Simulation summary

| crystal | system | method | remark | off-normal tilt of the molecular chains [deg] |
|---|---|---|---|---|
| hydroxylated monoclinic ZrO2(-111) at a bridging-OH density of 4.5 nm⁻² | ordered monolayer of the silanetriol C12H28O3Si (O-H* + R-Si(OH)3 → O-Si(OH)2R* + H2O, R = dodecyl), 2.25 × 10¹⁴ molecules/cm², 1 per cell | rev-vdW-DF2 | this kind of calculation missed its lab check; such tilts were far too large; the silanes aren't cross-linked; protons moved, so the layer isn't quite the equation's product; includes a rearrangement of the surface | 66 |